When a Sb dopant on a Si site in Ag2CuSiS4 (space group I-4, #82) (1 in 4) is calculated with r²SCAN+SOC, the D(E) averaged from about 0.4 eV below to about 0.4 eV above E_F is 0.540 states/eV per atom.